First-principles data

| formula | case | theory | remark | result |
|---|---|---|---|---|
| gallium zinc oxide (amorphous, 1 Ga per 5 Zn) | O atom (bonded to 4 Zn; 3.34 Å from the defect) at an O vacancy holding one H (charge +1; as H on metal; the missing O was bonded to 4 Zn; nearest metals Zn at 1.8 Å, Zn at 1.9 Å, Zn at 1.9 Å, Zn at 2.7 Å and Ga at 3.8 Å) | HSE06 on r²SCAN geometries | such values missed their lab check; a learned potential made the glass; the sign means little, as η is near 1 | electric quadrupole coupling constant C_Q of the O-17 nucleus 2.08 MHz |
| amorphous InGaZnO4 | O atom (bonded to 1 In, 2 Ga and 1 Zn; 3.49 Å from the defect) at interstitial H (charge +1; as a hydroxyl; nearest metals In at 2.4 Å, In at 2.6 Å, Ga at 2.9 Å, In at 3.0 Å and Ga at 3.1 Å) | r²SCAN | such values missed their lab check; a learned potential made the glass | electric quadrupole coupling constant C_Q of the O-17 nucleus 3.06 MHz; quadrupolar asymmetry parameter ηQ 0.44 |
| amorphous multicomponent oxide with In, Ga and Zn cations in a mole ratio of 4:2:3 | O atom (bonded to 2 In, 1 Ga and 1 Zn; to 2 In and 1 Zn without the defect; 2.73 Å from the defect) at an O vacancy holding one H (charge +1; as H on metal; the missing O was bonded to 1 In, 1 Ga and 1 Zn; nearest metals Ga at 2.0 Å, Zn at 2.0 Å, In at 2.2 Å, In at 3.2 Å and In at 3.3 Å) | LAK on r²SCAN geometries | such values missed their lab check; a learned potential made the glass; includes a lasting rearrangement of the glass | electric quadrupole coupling constant C_Q of the O-17 nucleus 3.30 MHz |
| amorphous multicomponent oxide with In, Ga and Zn cations in a mole ratio of 1:2:1 | O atom (bonded to 1 In, 1 Ga and 1 Zn; 3.33 Å from the defect) at an O vacancy (charge 0; the missing O was bonded to 1 In, 2 Ga and 1 Zn; nearest metals Ga at 1.6 Å, In at 1.7 Å, Ga at 2.1 Å, Zn at 2.5 Å and Zn at 3.6 Å) | HSE06 on r²SCAN geometries | such values missed their lab check; a learned potential made the glass | electric quadrupole coupling constant C_Q of the O-17 nucleus 4.83 MHz |
| amorphous In2O3 | O atom (bonded to 4 In at 2.08 to 2.25 Å), defect-free, quenched sample 1 | LAK on r²SCAN geometries | such values missed their lab check; a learned potential made the glass; the sign means little, as η is near 1 | electric quadrupole coupling constant C_Q of the O-17 nucleus 1.17 MHz |
| amorphous In-Ga-Zn oxide (In:Ga:Zn = 3:1:2) | O atom (bonded to 2 In and 1 Ga; 2.61 Å from the defect) at an O vacancy holding one H (charge +1; as H on metal; the missing O was bonded to 4 In; nearest metals In at 2.1 Å, In at 2.3 Å, In at 2.3 Å, In at 2.5 Å and Ga at 3.5 Å) | HSE06 on r²SCAN geometries | such values missed their lab check; a learned potential made the glass | electric quadrupole coupling constant C_Q of the O-17 nucleus 5.63 MHz |
| indium zinc oxide (amorphous, 1 In per 2 Zn) | O atom (of a hydroxyl; neighbours Zn at 2.03 Å (which has 4 O), In at 2.20 Å (6 O); H at 0.985 Å; 0.99 Å from the defect) at interstitial H (charge -1; as a hydroxyl; nearest metals Zn at 2.4 Å, In at 2.4 Å, In at 2.8 Å, Zn at 3.0 Å and In at 3.0 Å) | LAK on r²SCAN geometries | such values missed their lab check; a learned potential made the glass; it may ionize in a larger cell; metals trap two of the electrons, and in HSE06 such forms are almost never as stable as charge +1; the sign means little, as η is near 1 | electric quadrupole coupling constant C_Q of the O-17 nucleus -5.88 MHz; quadrupolar asymmetry parameter ηQ 0.96 |
| indium gallium oxide (amorphous, 3 In per 1 Ga) | O atom (bonded to 3 In and 1 Ga; 2.72 Å from the defect) at an O vacancy holding two H (charge 0; as two H on metals; the missing O was bonded to 1 In and 2 Ga; nearest metals Ga at 1.9 Å, Ga at 2.0 Å, In at 2.3 Å, In at 3.2 Å and Ga at 3.2 Å) | HSE06 on r²SCAN geometries | such values missed their lab check; a learned potential made the glass | electric quadrupole coupling constant C_Q of the O-17 nucleus -2.99 MHz |
| amorphous multicomponent oxide with In, Ga and Zn cations in a mole ratio of 2:1:2 | O atom (bonded to 2 In and 2 Zn at 1.90 to 2.29 Å), defect-free, quenched sample 1 | LAK on r²SCAN geometries | such values missed their lab check; a learned potential made the glass | electric quadrupole coupling constant C_Q of the O-17 nucleus 1.93 MHz |
| amorphous In-Ga-Zn oxide (In:Ga:Zn = 2:1:1) | O atom (bonded to 2 In and 1 Ga; 3.97 Å from the defect) at interstitial H (charge +1; as a hydroxyl; nearest metals In at 2.5 Å, Ga at 2.7 Å, In at 2.7 Å, In at 2.8 Å and In at 3.1 Å) | HSE06 on r²SCAN geometries | such values missed their lab check; a learned potential made the glass | electric quadrupole coupling constant C_Q of the O-17 nucleus 5.36 MHz |
| amorphous In-Ga-Zn oxide (In:Ga:Zn = 1:3:2) | O atom (bonded to 1 In, 1 Ga and 1 Zn at 1.82 to 2.11 Å), defect-free, quenched sample 5 | r²SCAN | such values missed their lab check; a learned potential made the glass | electric quadrupole coupling constant C_Q of the O-17 nucleus 5.22 MHz; quadrupolar asymmetry parameter ηQ 0.66 |
| indium zinc oxide (amorphous, 1 In per 3 Zn) | O atom (bonded to 1 In and 3 Zn; 3.42 Å from the defect) at an O vacancy holding one H (charge +1; as H on metal; the missing O was bonded to 1 In and 3 Zn; nearest metals Zn at 2.0 Å, Zn at 2.0 Å, In at 2.4 Å, Zn at 2.4 Å and Zn at 3.2 Å) | HSE06 on r²SCAN geometries | such values missed their lab check; a learned potential made the glass | electric quadrupole coupling constant C_Q of the O-17 nucleus 2.19 MHz |
| amorphous multicomponent oxide with In, Ga and Zn cations in a mole ratio of 5:1:3 | O atom (bonded to 1 In and 3 Zn; 3.59 Å from the defect) at an O vacancy holding one H (charge +1; as H on metal; the missing O was bonded to 3 In and 1 Zn; nearest metals Zn at 1.6 Å, In at 2.1 Å, In at 2.6 Å, Zn at 3.0 Å and In at 3.0 Å) | LAK on r²SCAN geometries | such values missed their lab check; a learned potential made the glass | electric quadrupole coupling constant C_Q of the O-17 nucleus 2.65 MHz |
| indium zinc oxide (amorphous, 1 In per 1 Zn) | O atom (bonded to 2 In and 2 Zn; 2.81 Å from the defect) at an O vacancy (charge 0; the missing O was bonded to 1 In and 3 Zn; nearest metals In at 1.7 Å, Zn at 1.7 Å, Zn at 1.7 Å, Zn at 2.6 Å and Zn at 3.3 Å) | r²SCAN | such values missed their lab check; a learned potential made the glass | electric quadrupole coupling constant C_Q of the O-17 nucleus 4.12 MHz; quadrupolar asymmetry parameter ηQ 0.29 |
| amorphous multicomponent oxide with In, Ga and Zn cations in a mole ratio of 1:3:6 | O atom (bonded to 2 In, 1 Ga and 1 Zn; 3.34 Å from the defect) at an O vacancy (charge +2; the missing O was bonded to 1 In, 1 Ga and 1 Zn; nearest metals Ga at 2.3 Å, Zn at 2.4 Å, In at 2.5 Å, Ga at 2.7 Å and Zn at 3.2 Å) | LAK on r²SCAN geometries | such values missed their lab check; a learned potential made the glass | electric quadrupole coupling constant C_Q of the O-17 nucleus 4.36 MHz |
| gallium zinc oxide (amorphous, 1 Ga per 2 Zn) | O atom (bonded to 1 Ga and 3 Zn at 1.83 to 2.07 Å), defect-free, quenched sample 1 | LAK on r²SCAN geometries | such values missed their lab check; a learned potential made the glass | electric quadrupole coupling constant C_Q of the O-17 nucleus 1.37 MHz |